compound; space group; method; result
alpha-quartz-type beryllium difluoride (01-11) surface; -; r²SCAN; surface energy 0.8 J/m²
F5 Mn2 O1 Tl1; No. 23; r2SCAN+U; volume 14 Å³ per atom